Formula & Space group & Method & Remark & Mixing enthalpy with respect to C2/m BiBr$_{3}$ and C2/m SbBr$_{3}$ [meV per atom] \\
\hline
BiSbBr$_{6}$ & C2, monoclinic & DFT (PBE) & doubtful: it includes the strain energy of another functional's geometry & 0.314 \\